DFT results

Within HSE06 on r²SCAN geometries, a Ga atom (with a share of the trapped electrons; neighbours O at 1.85, 1.86 and 1.93 Å; nearest metal In at 2.73 Å; 1.71 Å from the defect) at an O vacancy (charge 0; the missing O was bonded to 2 In and 1 Ga; nearest metals In at 1.4 Å, Ga at 1.7 Å, In at 2.2 Å, Ga at 3.7 Å and Ga at 3.7 Å) in InGaZnO4 in the amorphous state (remark: such values missed their lab check; a learned potential made the glass; the sign means little, as η is near 1) is found to have a nuclear quadrupole coupling constant C_Q of ⁷¹Ga of 9.4 MHz and a quadrupolar asymmetry parameter η_Q of 0.86.